Computed values

tetragonal CHN; HSE06+D3; electron effective mass m* 0.99 m_0
SrMoSe4 (space group I41/amd); TASK; electron effective mass m* 0.63 m_0
BiCa2O6Sb (space group No. 12), on the lattice of Ba2BiSbO6; LAK; electron effective mass m* 0.57 m_0
C2KO6Tl (space group No. 148); PBEsol+D3(BJ); electron effective mass m* 1.07 m_0
BaBi2HfO6 (space group R3); r2SCAN meta-GGA; electron effective mass m* 0.89 m_0
C7H5Br2NO2 (space group No. 2), -2% uniaxial strain along [001]; r2SCAN+D3(BJ) (remark: doubtful); electron effective mass m* 5.80 m_0
Ga2AlB2N5 (space group R3m), at 6 GPa; LAK; electron effective mass m* 0.44 m_0
wurtzite BeO (space group P63mc); MS1; electron effective mass m* 0.58 m_0
OSn (space group No. 87), -2.4% biaxial strain in the (100) plane; r2SCAN+rVV10; electron effective mass m* 0.51 m_0
wolframite InO4Ta; DFT (PBEsol); electron effective mass m* 1.02 m_0
Ag2B2SSe3 (space group No. 1), P1 order with 50% unlike pairs; DFT (PBEsol); electron effective mass m* 0.35 m_0
F6Ge4Te (space group No. 146); rev-vdW-DF2; electron effective mass m* 0.90 m_0
InSbSe3 (space group P3m1); DFT-LDA (remark: doubtful: the gap is so narrow that the bands may be inverted); electron effective mass m* 0.24 m_0
Ba4Bi2S (space group I4/mmm); HSE06 hybrid DFT (remark: doubtful: two programs disagree under PBEsol); electron effective mass m* 0.12 m_0
F6Li2Pb (space group No. 162); mTASK; electron effective mass m* 1.40 m_0
AgCsF6 (space group No. 148); DFT (PBEsol) (remark: doubtful); electron effective mass m* 3.23 m_0
CsNa2P (space group R-3m), on the lattice of CsNa2As; HSE06 hybrid DFT; electron effective mass m* 0.15 m_0
As4Ga5InP2 (space group No. 156); N12 (remark: doubtful: the gap is so narrow that the bands may be inverted); electron effective mass m* 0.18 m_0
AgScSe2 (space group No. 164); DFT (PBEsol); electron effective mass m* 0.40 m_0
Pb2AlNbO6 (space group Fm-3m), +2.4% uniaxial strain along [110], other dimensions held; optB88-vdW (remark: doubtful); electron effective mass m* 0.59 m_0
As3N5 (space group No. 15), at 5 GPa; r2SCAN meta-GGA; electron effective mass m* 0.36 m_0
BeZn2Se2Te (space group P3m1), +1.5% biaxial strain in the (10-10) plane; DFT (PBEsol); electron effective mass m* 0.12 m_0
C3H2F6O4S2 (space group P21), at 1 GPa; PBEsol+D3(BJ) (remark: doubtful); electron effective mass m* 4.73 m_0
C4H9N5 (space group C2/c), -0.5% biaxial strain in the (001) plane; optB88-vdW; electron effective mass m* 5.93 m_0